{"formula": "PaCa₂K₃Te₆", "sg": "C2/m", "xc": "r2SCAN shifted to the HSE06 gap+SOC", "refractive index in the long-wavelength limit": 2.35, "clamped-ion dielectric permittivity ε(∞)": 5.53, "refractive index at a wavelength of 589 nm": 2.65, "optical anisotropy Δn in the long-wavelength limit": 0.109, "refractive-index anisotropy at 589 nm": 0.212, "photon energy hν at the 1 per micron onset of direct absorption [eV]": 2.23}
{"formula": "Cs2PmTbO4", "sg": "P2/m", "xc": "r2SCAN shifted to the HSE06 gap", "refractive index in the long-wavelength limit": 1.92, "clamped-ion dielectric permittivity ε(∞)": 3.68, "refractive index at a wavelength of 589 nm": 1.95, "optical anisotropy Δn in the long-wavelength limit": 0.061, "refractive-index anisotropy at 589 nm": 0.063, "Abbe number (ν_d)": 35}
{"formula": "Sr₆PN₂I₃", "sg": "C2/m", "xc": "r2SCAN+rVV10 shifted to the HSE06 gap", "refractive index in the long-wavelength limit": 2.26, "clamped-ion dielectric permittivity ε(∞)": 5.09, "refractive index at a wavelength of 589 nm": 2.42, "optical anisotropy Δn in the long-wavelength limit": 0.032, "refractive-index anisotropy at 589 nm": 0.025, "photon energy hν at the 1 per micron onset of direct absorption [eV]": 2.74}
{"formula": "CrBa₃N₄", "sg": "Pnma", "xc": "r2SCAN shifted to the HSE06 gap", "refractive index in the long-wavelength limit": 2.53, "clamped-ion dielectric permittivity ε(∞)": 6.42, "refractive index at a wavelength of 589 nm": 2.74, "optical anisotropy Δn in the long-wavelength limit": 0.034, "refractive-index anisotropy at 589 nm": 0.039, "photon energy hν at the 1 per micron onset of direct absorption [eV]": 2.83}
{"formula": "NpMnSrO₅", "sg": "P1̄", "xc": "r2SCAN+U shifted to the HSE06 gap", "refractive index in the long-wavelength limit": 2.16, "clamped-ion dielectric permittivity ε(∞)": 4.65, "refractive index at a wavelength of 589 nm": 2.33, "optical anisotropy Δn in the long-wavelength limit": 0.179, "refractive-index anisotropy at 589 nm": 0.247, "photon energy hν at the 1 per micron onset of direct absorption [eV]": 2.42}
{"formula": "Al₄La₂Ba₆O₁₅", "sg": "P2/c", "xc": "r2SCAN shifted to the HSE06 gap", "refractive index in the long-wavelength limit": 1.84, "clamped-ion dielectric permittivity ε(∞)": 3.39, "refractive index at a wavelength of 589 nm": 1.87, "optical anisotropy Δn in the long-wavelength limit": 0.019, "refractive-index anisotropy at 589 nm": 0.020, "Abbe number (ν_d)": 43}
{"formula": "Pt₂AgS₄", "sg": "P2/m", "xc": "r2SCAN shifted to the HSE06 gap", "refractive index in the long-wavelength limit": 3.48, "clamped-ion dielectric permittivity ε(∞)": 12.1, "refractive index at a wavelength of 589 nm": 4.65, "optical anisotropy Δn in the long-wavelength limit": 0.227, "refractive-index anisotropy at 589 nm": 0.762, "photon energy hν at the 1 per micron onset of direct absorption [eV]": 1.65}
{"formula": "PaPbNS₂", "sg": "P4/nmm", "xc": "r2SCAN+rVV10 shifted to the HSE06 gap", "refractive index in the long-wavelength limit": 3.44, "clamped-ion dielectric permittivity ε(∞)": 11.8, "refractive index at a wavelength of 589 nm": 4.17, "optical anisotropy Δn in the long-wavelength limit": 0.200, "refractive-index anisotropy at 589 nm": 0.231, "photon energy hν at the 1 per micron onset of direct absorption [eV]": 1.57}
{"formula": "MgCd5As2Cl6", "sg": "P-3m1", "xc": "r2SCAN+rVV10 shifted to the HSE06 gap", "refractive index in the long-wavelength limit": 2.15, "clamped-ion dielectric permittivity ε(∞)": 4.61, "refractive index at a wavelength of 589 nm": 2.26, "optical anisotropy Δn in the long-wavelength limit": 0.070, "refractive-index anisotropy at 589 nm": 0.075, "Abbe number (ν_d)": 12}
{"formula": "Fe₄NiCuO₈", "sg": "C2/m", "xc": "r2SCAN+U shifted to the HSE06 gap", "refractive index in the long-wavelength limit": 2.24, "clamped-ion dielectric permittivity ε(∞)": 5.02, "refractive index at a wavelength of 589 nm": 2.38, "optical anisotropy Δn in the long-wavelength limit": 0.084, "refractive-index anisotropy at 589 nm": 0.097, "photon energy hν at the 1 per micron onset of direct absorption [eV]": 2.51}
{"formula": "NaBeAsO4", "sg": "I-4", "xc": "r2SCAN shifted to the HSE06 gap", "refractive index in the long-wavelength limit": 1.61, "clamped-ion dielectric permittivity ε(∞)": 2.59, "refractive index at a wavelength of 589 nm": 1.63, "optical anisotropy Δn in the long-wavelength limit": 0.010, "refractive-index anisotropy at 589 nm": 0.010, "Abbe number (ν_d)": 62}
{"formula": "GaPSeS₃", "sg": "P1", "xc": "r2SCAN shifted to the HSE06 gap", "refractive index in the long-wavelength limit": 2.37, "clamped-ion dielectric permittivity ε(∞)": 5.62, "refractive index at a wavelength of 589 nm": 2.49, "optical anisotropy Δn in the long-wavelength limit": 0.092, "refractive-index anisotropy at 589 nm": 0.099, "Abbe number (ν_d)": 16}
{"formula": "NpScBa₂O₆", "sg": "Fm3̄m", "xc": "r2SCAN shifted to the HSE06 gap", "refractive index in the long-wavelength limit": 2.02, "clamped-ion dielectric permittivity ε(∞)": 4.09, "refractive index at a wavelength of 589 nm": 2.06, "Abbe number (ν_d)": 31, "photon energy hν at the 1 per micron onset of direct absorption [eV]": 3.42, "calculated absorption onset energy minus bandgap [eV]": 0.46}
{"formula": "AlBa₂H₇", "sg": "C2/c", "xc": "r2SCAN shifted to the HSE06 gap", "refractive index in the long-wavelength limit": 1.96, "clamped-ion dielectric permittivity ε(∞)": 3.85, "refractive index at a wavelength of 589 nm": 2.03, "optical anisotropy Δn in the long-wavelength limit": 0.034, "refractive-index anisotropy at 589 nm": 0.041, "Abbe number (ν_d)": 19}
{"formula": "Pr₃Si₂O₈Cl", "sg": "C2/c", "xc": "r2SCAN shifted to the HSE06 gap", "refractive index in the long-wavelength limit": 1.84, "clamped-ion dielectric permittivity ε(∞)": 3.38, "refractive index at a wavelength of 589 nm": 1.86, "optical anisotropy Δn in the long-wavelength limit": 0.027, "refractive-index anisotropy at 589 nm": 0.029, "Abbe number (ν_d)": 53}
{"formula": "SnS₂", "sg": "R3̄m", "measured": "SnS2 (CdI2 type, P-3m1): refractive index = 2.72 (single crystal, at 2100 nm, in the basal plane, 300 K, reflectivity), size of the birefringence = 0.69 (single crystal, at 690 nm); SnS2 (P-3m1): electronic permittivity = 7.6 (in the basal plane, infrared reflectivity)", "xc": "r2SCAN+rVV10 shifted to the HSE06 gap", "refractive index in the long-wavelength limit": 2.45, "clamped-ion dielectric permittivity ε(∞)": 6.00, "refractive index at a wavelength of 589 nm": 2.59, "optical anisotropy Δn in the long-wavelength limit": 0.202, "refractive-index anisotropy at 589 nm": 0.244, "photon energy hν at the 1 per micron onset of direct absorption [eV]": 2.81}
{"formula": "Mn₄La₃CaO₁₀", "sg": "Pc", "xc": "r2SCAN+U shifted to the HSE06 gap", "refractive index in the long-wavelength limit": 2.23, "clamped-ion dielectric permittivity ε(∞)": 4.97, "refractive index at a wavelength of 589 nm": 2.25, "optical anisotropy Δn in the long-wavelength limit": 0.287, "refractive-index anisotropy at 589 nm": 0.538, "photon energy hν at the 1 per micron onset of direct absorption [eV]": 2.01}
{"formula": "C20H13BrO2S", "sg": "P-1", "xc": "r2SCAN+rVV10 shifted to the HSE06 gap", "refractive index in the long-wavelength limit": 1.92, "clamped-ion dielectric permittivity ε(∞)": 3.68, "refractive index at a wavelength of 589 nm": 2.01, "optical anisotropy Δn in the long-wavelength limit": 0.476, "refractive-index anisotropy at 589 nm": 0.608, "Abbe number (ν_d)": 11}
{"formula": "In2SbP", "sg": "I-42d", "xc": "r2SCAN+rVV10 shifted to the HSE06 gap", "refractive index in the long-wavelength limit": 3.41, "clamped-ion dielectric permittivity ε(∞)": 11.6, "refractive index at a wavelength of 589 nm": 4.18, "optical anisotropy Δn in the long-wavelength limit": 0.010, "refractive-index anisotropy at 589 nm": 0.075, "photon energy hν at the 1 per micron onset of direct absorption [eV]": 0.89}
{"formula": "C₃₂H₃₀Cl₄N₄O₄", "sg": "P1̄", "xc": "r2SCAN+rVV10 shifted to the HSE06 gap", "refractive index in the long-wavelength limit": 1.72, "clamped-ion dielectric permittivity ε(∞)": 2.97, "refractive index at a wavelength of 589 nm": 1.76, "optical anisotropy Δn in the long-wavelength limit": 0.168, "refractive-index anisotropy at 589 nm": 0.187, "Abbe number (ν_d)": 28}
{"formula": "AmCs₄O₄", "sg": "C2/m", "xc": "r2SCAN shifted to the HSE06 gap", "refractive index in the long-wavelength limit": 1.98, "clamped-ion dielectric permittivity ε(∞)": 3.92, "refractive index at a wavelength of 589 nm": 2.05, "optical anisotropy Δn in the long-wavelength limit": 0.093, "refractive-index anisotropy at 589 nm": 0.174, "photon energy hν at the 1 per micron onset of direct absorption [eV]": 1.86}
{"formula": "PaYGe₂O₈", "sg": "I4̄m2", "xc": "r2SCAN shifted to the HSE06 gap", "refractive index in the long-wavelength limit": 1.92, "clamped-ion dielectric permittivity ε(∞)": 3.69, "refractive index at a wavelength of 589 nm": 1.96, "optical anisotropy Δn in the long-wavelength limit": 0.081, "refractive-index anisotropy at 589 nm": 0.087, "Abbe number (ν_d)": 34}
{"formula": "ZnCs₂Br₄", "sg": "Pnma", "xc": "r2SCAN+rVV10 shifted to the HSE06 gap", "refractive index in the long-wavelength limit": 1.74, "clamped-ion dielectric permittivity ε(∞)": 3.03, "refractive index at a wavelength of 589 nm": 1.77, "optical anisotropy Δn in the long-wavelength limit": 0.014, "refractive-index anisotropy at 589 nm": 0.015, "Abbe number (ν_d)": 35}
{"formula": "MoTeSe", "sg": "R3m", "xc": "r2SCAN+rVV10 shifted to the HSE06 gap", "refractive index in the long-wavelength limit": 3.79, "clamped-ion dielectric permittivity ε(∞)": 14.3, "refractive index at a wavelength of 589 nm": 5.02, "optical anisotropy Δn in the long-wavelength limit": 0.812, "refractive-index anisotropy at 589 nm": 1.702, "photon energy hν at the 1 per micron onset of direct absorption [eV]": 1.70}
{"formula": "CoCrP₂O₈", "sg": "P2₁/m", "xc": "r2SCAN+U shifted to the HSE06 gap", "refractive index in the long-wavelength limit": 1.97, "clamped-ion dielectric permittivity ε(∞)": 3.87, "refractive index at a wavelength of 589 nm": 2.15, "optical anisotropy Δn in the long-wavelength limit": 0.283, "refractive-index anisotropy at 589 nm": 0.465, "photon energy hν at the 1 per micron onset of direct absorption [eV]": 2.42}
{"formula": "C₁₅H₁₆AgN₃O₃S", "sg": "P1̄", "xc": "r2SCAN+rVV10 shifted to the HSE06 gap", "refractive index in the long-wavelength limit": 1.83, "clamped-ion dielectric permittivity ε(∞)": 3.33, "refractive index at a wavelength of 589 nm": 1.89, "optical anisotropy Δn in the long-wavelength limit": 0.417, "refractive-index anisotropy at 589 nm": 0.486, "Abbe number (ν_d)": 17}
{"formula": "InCaBr₃", "sg": "Cmcm", "xc": "r2SCAN+rVV10 shifted to the HSE06 gap", "refractive index in the long-wavelength limit": 2.03, "clamped-ion dielectric permittivity ε(∞)": 4.12, "refractive index at a wavelength of 589 nm": 2.11, "optical anisotropy Δn in the long-wavelength limit": 0.015, "refractive-index anisotropy at 589 nm": 0.018, "Abbe number (ν_d)": 18}
{"formula": "Na₂BF₅", "sg": "I4₁/amd", "xc": "r2SCAN shifted to the HSE06 gap", "refractive index in the long-wavelength limit": 1.29, "clamped-ion dielectric permittivity ε(∞)": 1.67, "refractive index at a wavelength of 589 nm": 1.29, "optical anisotropy Δn in the long-wavelength limit": 0.008, "refractive-index anisotropy at 589 nm": 0.008, "Abbe number (ν_d)": 130}
{"formula": "CrCa₂N₃", "sg": "P1̄", "xc": "r2SCAN shifted to the HSE06 gap", "refractive index in the long-wavelength limit": 2.56, "clamped-ion dielectric permittivity ε(∞)": 6.55, "refractive index at a wavelength of 589 nm": 2.88, "optical anisotropy Δn in the long-wavelength limit": 0.435, "refractive-index anisotropy at 589 nm": 0.642, "photon energy hν at the 1 per micron onset of direct absorption [eV]": 2.19}
{"formula": "Li₂FrAs", "sg": "Pmmn", "xc": "r2SCAN+rVV10 shifted to the HSE06 gap", "refractive index in the long-wavelength limit": 2.52, "clamped-ion dielectric permittivity ε(∞)": 6.37, "refractive index at a wavelength of 589 nm": 2.91, "optical anisotropy Δn in the long-wavelength limit": 0.209, "refractive-index anisotropy at 589 nm": 0.376, "photon energy hν at the 1 per micron onset of direct absorption [eV]": 1.53}
{"formula": "KTl3Cl4", "sg": "Cmmm", "xc": "r2SCAN+rVV10 shifted to the HSE06 gap", "refractive index in the long-wavelength limit": 1.96, "clamped-ion dielectric permittivity ε(∞)": 3.85, "refractive index at a wavelength of 589 nm": 2.04, "optical anisotropy Δn in the long-wavelength limit": 0.005, "refractive-index anisotropy at 589 nm": 0.005, "Abbe number (ν_d)": 17}
{"formula": "C16H12N2NiO8S4", "sg": "P-1", "xc": "r2SCAN+rVV10 shifted to the HSE06 gap", "refractive index in the long-wavelength limit": 1.93, "clamped-ion dielectric permittivity ε(∞)": 3.72, "refractive index at a wavelength of 589 nm": 2.06, "optical anisotropy Δn in the long-wavelength limit": 0.673, "refractive-index anisotropy at 589 nm": 0.887, "photon energy hν at the 1 per micron onset of direct absorption [eV]": 2.74}